Calculated properties

FeCoNi2 (P-3m1), (11-20) surface, 6.2 Å film
functional: optB88-vdW
magnetic moment per atom: 1.5 μB/atom

tetragonal Co-Cu-Al compound Co2Cu2Al (I4/mmm), (001) surface, 14.2 Å slab
functional: BEEF-vdW
magnetic moment per atom: 0.3 μB/atom

rhombohedral CsErS2 (cesium erbium sulfide) (R-3m)
functional: HSE06
magnetic moment per atom: 0.8 μB/atom

Rh-Ni compound Rh4Ni5, (100) thin film, roughly 8 Å in thickness, a {110} face of the cubic parent, outermost nickel substituted with platinum
functional: r2SCAN
magnetic moment per atom: 1.0 μB/atom